Crystal; Space group; Case; Functional; Result
Cs2Hg3Se4; C2/m; Hg-site Au (next to 4 Se), 1 out of 12; DFT (PBEsol); "total magnetic moment per cell 0.987 μ_B; largest local spin magnetic moment μ_spin 0.188 μ_B"
Mg2Zr2Zn; I4/mmm; -; DFT (r2SCAN); "elastic stiffness coefficient c33 88.47 GPa; elastic stiffness coefficient c44 57.19 GPa; Hill-averaged Poisson ratio 0.286; vL (polycrystal) 4.956 km s⁻¹; polycrystalline shear wave velocity 2.712 km s⁻¹; Debye temperature from elastic wave velocities 328.4 K"